Calculated properties

1. La₂CuIrAs₂O₂ [#115], -4.5% equibiaxial strain in (001): BLYP average DOS within approximately ±0.2 eV of the Fermi level 0.515 states/eV per atom